Computed values

compound	symmetry	case	theory	remark	result
YTaS2	R-3m	-	PET-OMAD-S (machine-learned potential)	-	volume per atom 17.5 Å^3/atom
orthorhombic iron disulfide	-	+1.6% [001] uniaxial strain	PBE	-	E$_{strain}$ 2.855 meV per atom; σ (uniaxial, tension positive) 4.202 GPa
InGaN$_2$	R$\bar{3}$m	-	PBE	-	volume per atom 11.4 Å^3/atom
GeSiO$_4$	C2	biaxially strained by +1.6% in the (001) plane	LDA	doubtful	directionally averaged hole effective mass (harmonic mean) 3.211 mₑ